Relaxed structures from a DFT study of a free-standing (111) film of 5 cation layers cut from monoclinic (P21/c) ZrO2; with 1 × (3 O replaced by 2 N) on each face per 49 Å² cell

They can include metastable forms, forms that only their symmetry keeps from distorting, and reference structures, such as a clean host or a free molecule. Many lattices were held, and may come from another functional. Learned potentials proposed many of the starting structures, and made any amorphous part.

A film (4 N, 34 O and 20 Zr atoms), relaxed in r2SCAN+rVV10:
58
Lattice="7.3283 0 0 -3.1496 6.743 0 0 0 27.2" pbc="T T F"
O 1.74 5.353 7.003
O -0.233 0.89 7.14
O 3.529 2.066 7.243
Zr 5.136 0.586 7.833
Zr 1.596 1.235 7.92
Zr 3.212 4.098 8.04
Zr -0.031 4.688 8.143
O 5.314 4.27 8.161
N 1.342 3.164 8.508
N -0.012 6.625 8.733
O 2.96 5.895 9.147
O 5.58 1.667 9.539
O 1.057 0.961 9.905
O 3.389 3.365 10.02
O -0.171 4.388 10.253
Zr 5.309 3.389 10.64
Zr 1.416 2.937 10.696
Zr 6.541 0.2 10.833
Zr -0.498 6.508 10.861
O -2.394 5.494 11.256
O 1.473 6.615 11.47
O -0.468 2.208 11.704
O 2.417 1.518 11.948
O 1.895 4.008 12.387
O 4.713 3.259 12.651
O -0.429 5.604 12.895
O 3.474 6.679 13.063
Zr 1.547 5.729 13.438
Zr -2.332 5.238 13.514
Zr 2.836 2.534 13.686
Zr 6.285 2.045 13.762
O 4.358 1.094 14.137
O 0.933 2.168 14.305
O 3.119 4.514 14.549
O -1.391 3.764 14.814
O -1.913 6.255 15.252
O 0.972 5.565 15.496
O 6.359 1.158 15.73
O 2.898 2.278 15.944
Zr 1.002 1.264 16.338
Zr 4.442 0.831 16.368
Zr -0.912 4.837 16.505
Zr 2.523 4.384 16.56
O 0.675 3.387 16.947
O 4.443 4.407 17.179
O 2.596 0.069 17.295
O 2.253 6.105 17.662
O 4.872 1.878 18.053
N 0.516 1.15 18.466
N -0.839 4.61 18.693
O 2.519 3.503 19.04
Zr 0.535 3.087 19.057
Zr 4.62 3.673 19.16
Zr -1.092 6.539 19.281
Zr 5.848 0.442 19.368
O 4.302 5.709 19.957
O 3.887 0.14 20.059
O 6.093 2.42 20.197
